Simulation summary

Formula; Space group; Functional; Result
Ca2Ga3Pd4; #64; r2SCAN meta-GGA; "colour CIELAB (L*) 81; colour CIELAB (a*) 0.00; colour CIELAB (b*) 9; colour CIELAB (C*) 9"
InPd7Se2; #139; r2SCAN meta-GGA; "mean Bader basin volume (Pd) 17.2 Å³; mean Bader basin volume (In) 14.8 Å³; mean Bader basin volume (Se) 16.9 Å³"
AcK2NpSe4; #10; r2SCAN+rVV10; sizes of spin moments (with spin-orbit coupling, Np) 3.63 μB
LiMgNaO2; #156; r2SCAN meta-GGA; volume 10.8 Å³ per atom
F6NpRb3; #14; r2SCAN meta-GGA; "electron density of states mass 0.34 m_e; effective density of conduction states at 300 K 4.9e+18 per cm³; distance to the next conduction band of its spin 0.56 eV; distance to the conduction bottom of the other spin 0.11 eV; hole density of states mass 27 m_e; effective density of valence states at 300 K 3.5e+21 per cm³"
SbSe2; #12; r2SCAN+rVV10; "mean Bader charge (Sb) 1.01 e; mean Bader charge (Se) -0.51 e"
Cs4Th3PuS8; R-3m; r2SCAN+rVV10; "mean Bader basin volume (Cs) 36.0 Å³; mean Bader basin volume (Th) 22.5 Å³; mean Bader basin volume (Pu) 22.3 Å³; mean Bader basin volume (S) 31.2 Å³"
CsBiHg2S4; I222; r2SCAN+rVV10; "nearest neighbours (Hg–S) 2.35 Å; nearest neighbours (Bi–S) 2.72 Å; nearest neighbours (Cs–S) 3.54 Å"
PrZn2; Imma; r2SCAN meta-GGA; "colour CIELAB (L*) 78; colour CIELAB (a*) 3; colour CIELAB (b*) 6; colour CIELAB (C*) 7"
As2MnV; #164; r2SCAN meta-GGA; "electrons per atom (filled shells, V 3d) 3.9; band centre from the Fermi level (filled shells, V 3d) -2.01 eV; electrons per atom (filled shells, Mn 3d) 5.6; band centre from the Fermi level (filled shells, Mn 3d) -3.44 eV; electrons per atom (filled shells, As 4s) 1.7; band centre from the Fermi level (filled shells, As 4s) -11.62 eV"
Yb3Re2O10; C2/m; HSE06 hybrid DFT; "sizes of the largest moments within atomic spheres (Yb) 0.97 μB; sizes of the largest moments within atomic spheres (Re) 0.17 μB"
Eu2NiO6Zn; #14; r2SCAN+U; magnetic moment 1.20 μB per atom
Sr3FeGe2O9; P-3m1; r2SCAN+U; "permittivity at 633 nm (ε1) 2.9; permittivity at 633 nm (ε2) 1.0"
GaMnTi; #194; r2SCAN meta-GGA; "electrons per atom (filled shells, Ti 3d) 2.9; band centre from the Fermi level (filled shells, Ti 3d) -1.56 eV; electrons per atom (filled shells, Mn 3d) 5.6; band centre from the Fermi level (filled shells, Mn 3d) -2.74 eV; electrons per atom (filled shells, Ga 4s) 1.3; band centre from the Fermi level (filled shells, Ga 4s) -7.01 eV"
LaPt3Zn2; P6/mmm; r2SCAN meta-GGA; "interband ε2 (3 eV) 8.5; interband ε2 (5 eV) 6.7"
Al4Se7Sn; #31; r2SCAN+rVV10; "mean Bader basin volume (Al) 6.2 Å³; mean Bader basin volume (Sn) 32.4 Å³; mean Bader basin volume (Se) 37.4 Å³"